Q: What does r²SCAN give for the Ta impurity in a Σ7 [-111](321) symmetric tilt boundary of FCC Ir (Ir-site substitution, solute areal density 1.21 nm⁻²)?
A: The minimum Ta-Ir distance is 2.65 Å, the Bader charge of the Ta solute is 1.79 e and the expansion normal to the boundary relative to the clean boundary is 0.02 Å.